Simulation summary

wurtzite GaN (P63mc), S on N's site next to interstitial F, charge 0, Cs symmetry, atom: the defect's F, with 3 Ga, 5 N and 1 S as neighbours | DFT (r2SCAN) | on-site force constant (stiffest axis, with all other atoms held): 15.1 eV/Å² | on-site force constant (middle axis, with all other atoms held): 14.5 eV/Å² | on-site force constant (softest axis, with all other atoms held): 11.0 eV/Å²
wurtzite AlN (P63mc), Hf on Al's site next to O on N's site, charge -1, Cs symmetry, atom: the defect's O, with 3 Al and 1 Hf as neighbours | DFT (r2SCAN) | on-site force constant (stiffest axis, with all other atoms held): 29.0 eV/Å² | on-site force constant (middle axis, with all other atoms held): 19.8 eV/Å² | on-site force constant (softest axis, with all other atoms held): 12.9 eV/Å²